First-principles data

Crystal; Space group; Functional; Unit-cell parameter a [angstrom]; c-axis lattice parameter [angstrom]; D_calc [g/cm³]; Average nearest-neighbor distance ⟨dNN⟩ [angstrom]; d_min(Na–first shell) [angstrom]; Maximum distance from Na to its first-shell neighbors [angstrom]
As3Cs2Mg4Na2P; I4mm; DFT (r2SCAN); 6.301; 17.34; 3.207; 2.924; 3.213; 3.258